DFT results

hydroxylated m-HfO2(-111) slab with 2.3 singly coordinated and 2.3 bridge-bonded OH groups per nm² of surface, C atom (bonded to 3 H and Si; one of 3 alike) of intact adsorbed SiMe3(NMe2), adsorbate coverage of 0.76 per nm²
functional: r2SCAN ΔSCF on r2SCAN+rVV10 geometries
remark: its lab check passed, but had no case like this
C 1s core-electron binding energy (CEBE) from the adsorbate-free substrate's vacuum level on a scale anchored to one measured line: 289.55 eV

layered hexagonal GaN doped with 8.33 cat% Lu, held flat, film constrained in plane to the (0001) net of the wurtzite phase, equibiaxial strain 0%, alloy modeled by one Ga44Lu4N48 SQS
functional: r2SCAN+rVV10
remark: not checked against measurements
cell parameter a: 3.221 angstrom
unit-cell edge c: 5.069 angstrom

Fe(NH3)3(H2O)3²⁺ (aq), octahedral geometry, quintet state
functional: B3LYP-D4/C-PCM with 12 explicit outer waters
average bond distance between iron and ammine nitrogen: 2.190 angstrom
average Fe–OH₂ bond length: 2.235 angstrom
nHB donated to outer-shell waters: 8
total number of HBs accepted from the outer solvating waters: 2

Cl_O in amorphous In-Ga-Zn-O (In:Ga:Zn = 1:3:6), avg. over sites
functional: DD-PBE0
remark: a learned potential made the glass; not checked against measurements; some of its traps are shallow in r2SCAN, and may ionise in a larger cell
Ec − ε(+1/-1): 0.05 eV

gas-phase ion-pair formation e⁻ + Al(MeCp)Me → Al(MeCp)⁺ + CH3⁻ + e⁻
functional: r2SCAN-D4//ωB97X-D3(BJ)
remark: not checked against measurements
0 K thermochemical threshold energy: 8.48 eV

t-Hf0.5Zr0.5O2:Ba (P42/nmc) with 6.25% Ba on the cation sublattice and 3.12% charge-compensating V_O on the O sublattice, cell and ions relaxed to zero stress, single Hf15Zr15Ba2O62 SQS cell
functional: DFT (LDA)
remark: the same calculation in r2SCAN+rVV10 missed its lab check; the tetragonal cell is distorted, and is tetragonal only on average; linear only in small fields
εr^S (static, mean): 30.7
lowest eigenvalue of the clamped static dielectric tensor: 26.8
second-largest principal static permittivity at constant strain: 29.6
maximum principal value of the clamped static dielectric tensor (constant strain): 35.8

an isolated pair of neutral Mg and Cs atoms, lowest electronic state found, relative to the separate atoms
functional: scalar-relativistic r2SCAN
remark: not checked against measurements
two-body interaction energy at 3 Å separation: 0.607 eV
two-body interaction energy at 3.25 Å separation: 0.291 eV
two-body interaction energy at 3.5 Å separation: 0.042 eV
two-body interaction energy at 3.75 Å separation: -0.093 eV

gaseous ZrBr2⁻, anion of: zirconium dibromide
functional: ωB97M-V//ωB97X-D3(BJ)
remark: a ground state's spin is unsure
spin multiplicity of the ground state: 2

gas-phase ion-pair formation e⁻ + CoCl2(OMe2) → CoCl(OMe2)⁺ + Cl⁻ + e⁻
functional: r2SCAN-D4//ωB97X-D3(BJ)
remark: not checked against measurements
0 K thermochemical threshold energy: 7.42 eV

the fourth transition state in the aqueous cleavage of the Si-N bond of Si(NH2)2(OH)-NHSiH3 (a cluster model of silicon nitride) by water (helped by acetic acid), 3 further explicit waters, etchant at 1 mol/L, associative path; at this point: Si-O forms
functional: B3LYP-D4/C-PCM
length of the Si–N bond to the leaving group: 1.742 angstrom
imaginary-mode frequency νi (magnitude): 100 cm-1
internuclear distance of the nascent Si–O bond: 2.402 angstrom
forming bond–leaving group bond angle: 178 deg

low-density a-InGaZnO4 model with ρ = 4.75 g·cm⁻³, O atom (bonded to 1 Ga and 2 Zn at 1.82 to 1.95 Å), non-defective cell, melt-quench realization 7
functional: DFT (r2SCAN)
remark: such values missed their lab check; a learned potential made the glass
¹⁷O quadrupolar coupling constant C_Q: 4.72 MHz
electric field gradient asymmetry parameter: 0.44

adsorbed CO on Ru(10-11)
functional: detailed balance with unit sticking on r2SCAN+rVV10//rev-vdW-DF2
remark: the same calculation in rev-vdW-DF2 missed its lab check on binding energies
common logarithm of the desorption rate coefficient k_des in s⁻¹ at 200 °C: -8.8
common logarithm of the desorption rate coefficient k_des in s⁻¹ at 300 °C: -4.5
common logarithm of the desorption rate coefficient k_des in s⁻¹ at 400 °C: -1.5

monoclinic (P21/c) ZrO2 with Be on 6.25% of the cation sites and compensating vacancies on 3.12% of the O sites, stress-free, one quasi-random Zr30Be2O62 cell
functional: r2SCAN+rVV10
ECN of Be: 3.0
average bond distance of Be to its bonded neighbors: 1.559 angstrom
ECN of Zr: 6.6
average bond distance of Zr to its bonded neighbors: 2.135 angstrom
ECN of O: 3.1
average bond distance of O to its bonded neighbors: 2.081 angstrom

gaseous Hf(OH)3⁻, singlet, anion of: trihydroxohafnium
functional: ωB97X-D3(BJ)
centre-to-ligand Hf–O distance: 1.997 angstrom
smallest ∠(O–Hf–O): 117 deg
max. bond angle O-Hf-O: 118 deg

thermal ALD of Mo on Mo(110) from MoHCp(CO)3, then O2, doses: 10 Pa for 2 s then 100 Pa for 10 s, with 5 s purges
functional: a mean-field microkinetic model on RPBE//rev-vdW-DF2 (worse than guessing on published processes)
remark: this model missed its lab check; the model has no sink for the precursor's carbon, so any that stays limits growth; saturation is unsure, as dense layers rebuild the surface; self-limited growth, with solid Mo4O11 favoured
net Mo atom uptake per ALD cycle at 200 °C: 12 atoms/nm²

oxygen vacancy in 1:1:4 amorphous In-Ga-Zn oxide (In:Ga:Zn cation ratio)
functional: DD-PBE0
remark: a learned potential made the glass; not checked against measurements
standard deviation over sites of the lowest single-hop vacancy migration barrier, charge +2: 0.33 eV

bare (110) surface of rutile TiO2, O atom (in ClMoO2; bonded to Mo) of the adsorbed product of the step MoO2Cl2 → MoO2Cl* + Cl*, adsorbate coverage of 0.87 per nm²
functional: r2SCAN ΔSCF on r2SCAN+rVV10 geometries
remark: its lab check passed, but had no case like this; the product may have lower forms
O 1s core-electron binding energy (CEBE) from the adsorbate-free substrate's vacuum level on a scale anchored to one measured line: 536.71 eV
binding energy offset of the oxygen 1s photoemission peak from the substrate's own peak: 0.65 eV
initial-state part of BE(O 1s) − BE(substrate O 1s): 0.67 eV
relaxation contribution to the O 1s chemical shift with respect to the substrate peak: -0.02 eV

Si0.5Ge0.5(100)-(2×1), with one Cl on each dimer atom, after adsorbing 0.8 O per nm², reaction H2O(g) → O(surface) + H2(g), 1.23 nm² cell
functional: RPBE//r2SCAN+rVV10
remark: r2SCAN+rVV10 missed its lab check on metals; a rebuilt layer, which a real surface needn't reach; one random arrangement of the alloy
ΔEr averaged over coverage from 0 to this value: -0.63 eV

one Ti atom on defect-free freestanding single-layer 1H-MoSe2
functional: r2SCAN+rVV10
remark: not checked against measurements; assumes that the spin changes freely; a lower state that displaces an atom of the sheet isn't counted
permeation barrier across the sheet, referenced to the lowest-energy site: 1.28 eV

methylated amorphous SiO2 (a model of SiOCH), with 2.8 Si-CH3 and 1.4 OH per nm², reaction MeSO3H → O3SMe* + H* (by O-H scission, opening one of the surface's Si-O bonds; MeSO3H = methanesulfonic acid), 1.45 nm² cell
functional: rev-vdW-DF2//r2SCAN+rVV10
remark: not checked against measurements; one patch of a glass that a learned potential made; the slab may have a lower form
E(adsorbed products) − E(separated reactants): 0.44 eV

gaseous Ta(NtBu)F3⁻, doublet, anion of: (tert-butylimido)trifluorotantalum
functional: ωB97X-D3(BJ)
energy of zero-point vibrations: 3.582 eV

clean tungsten (110) surface, butanal adsorbed, 1.13 nm² of surface per supercell
functional: r2SCAN+rVV10
change in surface dipole moment per simulation cell upon adsorption (positive when its positive end faces outward): 0.46 e Å
adsorption-induced work function change: -0.74 eV
ZPE correction to the adsorption energy: -0.03 eV
harmonic entropy change of adsorption, ΔS_ads(250 °C, 1 bar): -202 J/(mol K)

the gas-phase dissociation GeCl3Br → GeCl2Br + Cl
functional: r2SCAN-D4//ωB97X-D3(BJ)
remark: not checked against measurements
ΔE_diss(0 K): 3.63 eV

amorphous In-Ga-Zn oxide (In:Ga:Zn = 2:3:1), In atom (bonded to 5 O; 3.44 Å from the defect) at an O vacancy holding two H (charge 0; as two H on metals; the missing O was bonded to 2 In, 1 Ga and 1 Zn; nearest metals In at 1.8 Å, Ga at 2.1 Å, Zn at 2.4 Å, In at 2.4 Å and In at 3.4 Å)
functional: HSE06 on r2SCAN geometries
remark: such values missed their lab check, which had only other elements; a learned potential made the glass
¹¹⁵In quadrupolar coupling constant C_Q: -168 MHz